Calculated properties

| Formula | Symmetry | System | Functional | Remark | Result |
|---|---|---|---|---|---|
| Au3Ag5 | I-4m2 | (100) surface, 4.1 Å film | r2SCAN | - | electronic density of states near the Fermi level (within about 0.2 eV) 0.308 states/eV per atom |
| rhombohedral Bi<sub>2</sub>KSbO<sub>6</sub> | #146 | As dopant on a Sb site (As<sub>Sb</sub>), 1/4 substitution | HSE06 | doubtful: the cells may differ in a second way, such as a distortion that only some of them made, so their differences needn't come from the stated change | theoretical maximum gap around the Fermi energy 4.234 eV; theoretical occupied-unoccupied gap 4.234 eV |
| cubic Hf-Cr-Ru-Al compound HfCrRuAl | #216 | Ti dopant on a Cr site (Ti<sub>Cr</sub>), 1/8 substitution | PET-OMat-S+D3(BJ) (machine-learned potential) | - | ΔE<sub>sub</sub> 0.1 eV |
| trigonal BaPbOsO<sub>6</sub> (barium lead osmium oxide) | #149 | neutral Pb self-interstitial (Pb<sub>i</sub>), 27-site supercell | HSE06 | - | theoretical maximum gap around the Fermi energy 1.222 eV; theoretical occupied-unoccupied gap 1.222 eV; total magnetization of the cell 2 μB; largest atomic spin magnetic moment 0.545 μB |
| triclinic Bi<sub>2</sub>Rh | - | neutral interstitial O (O<sub>i</sub>), 24-atom supercell, Bi-rich conditions | MACE-MPA-0 (machine-learned potential) | - | formation energy -1.1 eV |
| monoclinic CrSb<sub>3</sub>Se<sub>4</sub>S<sub>4</sub> | #12 | - | HSE06 | - | theoretical E<sub>gap</sub> 0.0 eV |
| monoclinic LuCa<sub>4</sub>B<sub>3</sub>O<sub>10</sub> | #8 | neutral vacancy on the B sublattice (V<sub>B</sub>) (site 2 of 2), 36-site supercell | r²SCAN+D4 | - | total magnetization of the cell 1 μB; largest atomic spin magnetic moment 0.464 μB |
| monoclinic ordered Cd<sub>0.5</sub>Mg<sub>0.375</sub>Zn<sub>0.125</sub>S<sub>0.25</sub>Te<sub>0.75</sub> | #8 | - | r2SCAN | - | E<sub>form</sub> -0.8 eV atom⁻¹ |